Simulation summary

Calculations on SrCo$_{2}$Ga$_{2}$ intermetallic [P4/nmm, #129] with PBEsol yield a lowest q = 0 optical phonon frequency ν$_{opt}$ (minus sign if imaginary) of 69.97 1/cm.

Calculations on Ag$_{2}$SiTe$_{3}$ [Cmc2$_{1}$, #36] with PBEsol yield a lowest q = 0 optical phonon frequency ν$_{opt}$ (minus sign if imaginary) of 23.36 1/cm.

Calculations on FeCo$_{2}$Ni$_{4}$ intermetallic [R3m, #160] with MACE-MPA-0 (machine-learned potential) yield a lowest q = 0 optical phonon frequency ν$_{opt}$ (minus sign if imaginary) of 65.28 1/cm.

With MACE-MPA-0+D3(BJ) (machine-learned potential), we obtain for lithium silver chloride (LiAg$_{3}$Cl$_{4}$) [I$\bar{4}$2m, #121] a lowest q = 0 optical phonon frequency ν$_{opt}$ (minus sign if imaginary) of 24.32 1/cm.

With PET-OMat-S (machine-learned potential), we obtain for RhCu$_{5}$Al$_{6}$ intermetallic [Cmmm, #65] a lowest q = 0 optical phonon frequency ν$_{opt}$ (minus sign if imaginary) of 23.36 1/cm.

With PET-MAD-S 1.6 (machine-learned potential), we obtain for Mg4AgGa5 [P4/mmm] a lowest q = 0 optical phonon frequency ν$_{opt}$ (minus sign if imaginary) of 26.47 1/cm.

With PBEsol, we obtain for Sc$_{2}$Pd$_{2}$Sn intermetallic [P4/mbm, #127] a lowest q = 0 optical phonon frequency ν$_{opt}$ (minus sign if imaginary) of 74.41 1/cm.

Calculations on YGeS [P4/nmm] with PET-OMAD-S (machine-learned potential) yield a lowest q = 0 optical phonon frequency ν$_{opt}$ (minus sign if imaginary) of 62.37 1/cm.

With PBEsol, we obtain for Ta$_{6}$NbCo$_{6}$ intermetallic [R$\bar{3}$m, #166] a lowest q = 0 optical phonon frequency ν$_{opt}$ (minus sign if imaginary) of 66.21 1/cm.

With SevenNet-0 (machine-learned potential), we obtain for MnFe$_{2}$Pt$_{2}$Ni intermetallic [P4/mmm, #123] (remark: not the ground state) a lowest q = 0 optical phonon frequency ν$_{opt}$ (minus sign if imaginary) of 54.66 1/cm.

Calculations on Al$_{2}$B$_{2}$P$_{3}$Sb [R3m, #160] with PET-OMat-S (machine-learned potential) yield a lowest q = 0 optical phonon frequency ν$_{opt}$ (minus sign if imaginary) of 82.09 1/cm.

Calculations on V4Ni2P3 [Amm2] with MACE-MPA-0 (machine-learned potential) yield a lowest q = 0 optical phonon frequency ν$_{opt}$ (minus sign if imaginary) of 126.4 1/cm.

Calculations on HfTiMnRh intermetallic [P4mm, #99] with PBEsol yield a lowest q = 0 optical phonon frequency ν$_{opt}$ (minus sign if imaginary) of 112.8 1/cm.

Calculations on Ca4PtAu [P4/mmm] with PBEsol yield a lowest q = 0 optical phonon frequency ν$_{opt}$ (minus sign if imaginary) of 65.80 1/cm.

Calculations on MgSc2Zn [Fm-3m] with PBEsol yield a lowest q = 0 optical phonon frequency ν$_{opt}$ (minus sign if imaginary) of 129.3 1/cm.

Calculations on CoPS [P2$_{1}$/c, #14] with PET-OMat-S (machine-learned potential) yield a lowest q = 0 optical phonon frequency ν$_{opt}$ (minus sign if imaginary) of 168.5 1/cm.

Calculations on Bi$_{2}$O$_{2}$Sr$_{2}$Te$_{3}$ [C2/m, #12] with MACE-MPA-0 (machine-learned potential) yield a lowest q = 0 optical phonon frequency ν$_{opt}$ (minus sign if imaginary) of 40.74 1/cm.

With PBEsol, we obtain for Sc$_{3}$Ir$_{2}$Cu intermetallic [P4/mmm, #123] a lowest q = 0 optical phonon frequency ν$_{opt}$ (minus sign if imaginary) of 80.37 1/cm.

Calculations on titanium chromium carbide (TiCrC) [R3m, #160] with PBEsol yield a lowest q = 0 optical phonon frequency ν$_{opt}$ (minus sign if imaginary) of 265.9 1/cm.

With PBEsol, we obtain for strontium magnesium selenide (SrMgSe$_{2}$) [R$\bar{3}$m, #166] a lowest q = 0 optical phonon frequency ν$_{opt}$ (minus sign if imaginary) of 115.7 1/cm.

Calculations on Cs2CuAuCl2Br4 [I4/mmm] with PBEsol yield a lowest q = 0 optical phonon frequency ν$_{opt}$ (minus sign if imaginary) of 25.37 1/cm.

Calculations on SrPdCuGe2 [I-4m2] with PET-OMAD-S (machine-learned potential) yield a lowest q = 0 optical phonon frequency ν$_{opt}$ (minus sign if imaginary) of 53.77 1/cm.

With PBEsol, we obtain for Pd$_{8}$AuZn$_{2}$ intermetallic [C2/m, #12] a lowest q = 0 optical phonon frequency ν$_{opt}$ (minus sign if imaginary) of 83.05 1/cm.

Calculations on YNi2Sb2 [P4/nmm] with PBEsol yield a lowest q = 0 optical phonon frequency ν$_{opt}$ (minus sign if imaginary) of -27.82 1/cm.